A neutral Se vacancy defect (v_Se) (next to 3 In) in a sheet of ordered In₀.₅Ga₀.₅Se (under +2% of biaxial strain in its plane, 36-atom cell) was studied in PBE+D3 (remark: doubtful), where its EA equals 4.51 eV. A sheet of ZrSSe was studied in HSEsol, where its EA equals 5.14 eV. The (0001) surface of alpha-quartz silica [P3₂21] (7.3 Å film) was studied in DFT-PBEsol, where its EA equals 4.87 eV. In the lab, SiO2 (amorphous) shows an electron affinity of 0.9 eV (300 K, approximate). Within hybrid DFT (HSE06), the (112̄0) surface of ordered In₀.₂₅Ga₀.₅Sc₀.₂₅N [P3m1] (8.4 Å film) is found to have an EA of 3.15 eV. The (010) surface of LiC [Immm] (12.1 Å film) was studied in PBEsol+D3, where its EA equals 3.46 eV. The (112̄0) surface of GaAlNAs [P3m1] (7.2 Å film) was studied in DFT (r2SCAN), where its EA equals 4.35 eV. The (110) surface of chalcopyrite copper aluminum ditelluride (6.4 Å film) was studied in hybrid DFT (HSE06), where its EA equals 4.90 eV. The (112̄0) surface of ZnSiSe₃ [R3c] (9.7 Å film) was studied in DFT (LDA) (remark: doubtful: the cells may differ in a second way, such as a distortion that only some of them made, so their differences needn't come from the stated change), where its EA equals 3.99 eV. Within HSE06@PBE, the (001) surface of BC8 carbon (8.9 Å film, hydrogen-capped) is found to have an EA of 0.76 eV. Within SCAN, the (0001) surface of HfZr₂S₆ [P3̄m1] (8.7 Å film) is found to have an EA of 4.73 eV. Within DFT-PBE, the (100) surface of InGa₂PAs₂ [I4̄m2] (8.1 Å film) is found to have an EA of 3.99 eV. Within HSE06@PBE, the (10-10) surface of KAlMo2O8 [P-3m1] (9.7 Å film) is found to have an EA of 5.45 eV.